DFT results

## Mo (Im-3m), Ca migration by the vacancy mechanism, on Mo's site, paired with a vacancy of Mo
r2SCAN results
Bader charge of Ca (in the lowest state): 1.11 e
magnetic moment of Ca (in the lowest state): 0 μB
relaxation volume (in the lowest state): 0.9 Å³
shortest Ca-Mo distance (in the lowest state): 2.76 Å

## corundum (alumina), Ca_Al–Ga_Al center, charge -1, atom: Ca with 6 O at 2.08 to 2.29 Å, part of the defect
r2SCAN results
Bader charge of Ca (ground state): 1.50 e

## monoclinic hafnium oxide (P21/c), C_O–Ca_Hf center, charge +2, on the O site with 3 Hf at 2.04 to 2.14 Å, atom: Ca with 6 O at 2.19 to 2.35 Å and 1 C at 2.52 Å, part of the defect
r2SCAN results
Bader charge of Ca (ground state): 1.54 e

## cobalt disilicide (Fm-3m), vacancy-mediated migration of calcium, substitutional on the Si site, paired with V_Si
r2SCAN results
Bader charge of Ca (at the transition state): 1.27 e
magnetic moment of Ca (at the transition state): 0 μB
relaxation volume (at the transition state): 9.2 Å³
shortest Ca-Co distance (at the transition state): 2.55 Å
shortest Ca-Si distance (at the transition state): 2.67 Å